When Cu2ZnSnTe2S2 [C2] is calculated with HSE, the theoretical least direct gap is 0.84 eV and the theoretical band gap with spin-orbit coupling is 0.73 eV.

We ran r²SCAN on PbCuO2 [Imma] and found that its elongation of the equilibrium shape is 1.01, its flatness of the equilibrium shape is 1.07, its share of the equilibrium shape on its main form of face is 43 %, its mean surface energy of the equilibrium shape is 0.662 J/m², its formation energy of a 5 nm particle is -0.898 eV per atom and its sphericity of the equilibrium shape is 0.94.

We ran r2SCAN+rVV10 on SrLaAl3O7 [Cmm2] and found that its shear modulus is 60 GPa and its Young's modulus is 154 GPa.

We ran r²SCAN on the (10-14) surface of Zr6CO [R32] and found that its work function is 3.30 eV.

We ran r²SCAN on a (114)-oriented surface of MgPd6In [I4mm] and found that its adsorption energy of whole H2S in r2SCAN is -0.71 eV.

When chalcopyrite CuBSe2 [I-42d] is calculated with the study of doping limits (r2SCAN, against HSE06's band edges), the n-type doping limit below the conduction-band bottom is 1.86 eV, the p-type doping limit above the valence-band top is -1.03 eV and the higher doping limit is 1.86 eV.

When Hg24Zn7TaSe32 [I-42m] is calculated with r2SCAN+rVV10, the shear modulus is 14 GPa and the Young's modulus is 40 GPa.

When a neutral missing O atom (V_{O}) in CdZn7O8 [Cm] is calculated with r²SCAN, the change of the net moment by a vacancy is 0.00 μB.

When a dilute Ge solute in Ta2GaN [P63/mmc] is calculated with r²SCAN, the heat of solution of Ge is 0.52 eV, the heat of solution of Ge at saturation is 0.78 eV and the change of volume by one atom of Ge is -0.3 Å³.

When Y3W(PO4)4 [P1] is calculated with r²SCAN (remark: the magnetic order is undecided), the net moment is 0.12 μB/atom.

When the (010) surface of NdCoC2 [Cc] is calculated with RPBE, the adsorption energy of whole NH3 in RPBE is -0.53 eV.

When a (103)-oriented surface of CuNiPdO4 [Imma] is calculated with r²SCAN, the surface energy is 1.27 J/m2.

We ran r2SCAN+rVV10 on LuScO2 [R-3m] and found that its net moment is 0.00 μB/atom.

We ran r2SCAN+rVV10 on Co2PtTe6 [P-31m] and found that its volume is 23.3 Å³/atom.

When X2-scandium oxyorthosilicate is calculated with r²SCAN, the electronic permittivity by r2SCAN is 3.62.

We ran HSE on LiBeSb [P63mc] and found that its theoretical band gap is 1.34 eV.

We ran r²SCAN on a (210)-oriented surface of ScRhGe [Pnma] and found that its surface energy is 1.66 J/m2.

When rock salt cadmium oxide is calculated with r2SCAN+rVV10, the density is 8.28 g/cm³ and the cohesive energy is 3.40 eV/atom. When CdO (Fm-3m) is measured, the density is 8.11 g/cm³ (crystalline) and the cohesive energy is 147.5 kcal/mol (atomization energy per formula unit).

We ran HSE06+D3 on SiSe [Pnma] and found that its theoretical least direct gap is 0.75 eV, its theoretical band gap with spin-orbit coupling is 0.71 eV, its density is 4.15 g/cm³ and its energy above competing phases is 314 meV/atom.

We ran r2SCAN+rVV10 on Sc2CO [R-3m] and found that its energy of formation is -2.17 eV/atom.

We ran HSE on Bi2MoO6 [C2/m] and found that its theoretical least direct gap is 2.79 eV and its theoretical band gap with spin-orbit coupling is 2.48 eV. Experimentally, Bi2MoO6 (Pca21) has a band gap of 2.6 eV (photocatalyst sample).

We ran HSE on Mo3N2 [Immm] and found that its theoretical band gap is 0.00 eV.

When the (120) surface of Ni2GaGe3 [C2221] (no spin) is calculated with r²SCAN, the work function is 4.72 eV.

We ran r2SCAN+rVV10 on WCd11As24 [C222] (remark: the magnetic order is undecided) and found that its largest atomic moment is 1.07 μB, its magnetisation is 0.03 T, its size of the spin polarisation at Fermi level is 85 % and its lead of parallel spins over the best other order is 0.0 meV per magnetic atom.